InGaSeTe in No. 156, neutral Te vacancy (V_Te) (next to 3 Ga), 32-atom cell, μi = μi(pure element)
functional: PBE+D3
remark: doubtful: it includes the strain energy of another functional's geometry
E_f: 2.48 eV

HfTaNbC3 in No. 107
functional: PBEsol
elastic stiffness constant C33: 679.1 GPa
elastic stiffness constant C44: 185.0 GPa
Voigt-Reuss-Hill Poisson ratio ν_VRH: 0.211
vL (polycrystal): 7.064 km s⁻¹
transverse sound velocity vt of the polycrystalline aggregate: 4.277 km s⁻¹
θD^el: 626.3 K

W2SSe3 in No. 12
functional: PBE+D3(BJ)
mean layer spacing: 6.329 Å

MgZnO2 in No. 156, Ga-for-Zn substitution (Ga_Zn), sublattice concentration 1/9
functional: BLYP
remark: doubtful: it includes the strain energy of another functional's geometry
ΔE_sub: 0.67 eV

TiMo3N4 in P-6m2
functional: PBE
elastic stiffness constant C33: 688.3 GPa
elastic stiffness constant C44: 215.3 GPa
Voigt-Reuss-Hill Poisson ratio ν_VRH: 0.232

GeBi2Te4 in R3m, sheet, 1 layer
functional: LDA
remark: doubtful
electron affinity (EA): 5.15 eV

GaAl4P3As2 in R3m, (11-20) surface, 7.9 Å film
functional: PBEsol
surface energy γ: 0.86 J/m²

TiV3O8 in P2/m
functional: r2SCAN
DOS within ~0.4 eV of EF: 0.389 states/eV per atom
degree of spin polarisation around EF: 99.52 %
max. atomic spin moment ms: 0.998 μB

SnHf2TiO8 in No. 156
functional: MACE-MPA-0+D3(BJ) (machine-learned potential)
mean atomic volume: 28.7 A^3/atom

CrMoCN in P3m1
functional: SevenNet-l3i5 (machine-learned potential)
elastic stiffness constant C11: 598.8 GPa
elastic stiffness constant C12: 344.0 GPa
elastic stiffness constant C13: 377.9 GPa
elastic stiffness constant C33: 927.9 GPa
elastic stiffness constant C44: -56.29 GPa

RuTeSe(010) in No. 31, 12.3 Å thick film
functional: PBEsol
calculated Eg: 0.00 eV

Hf3Ti2N5 in No. 166, neutral Hf vacancy (V_Hf) (site 1 of 2), 40-site supercell
functional: r2SCAN+SOC
DOS within ~0.4 eV of EF: 0.336 states/eV per atom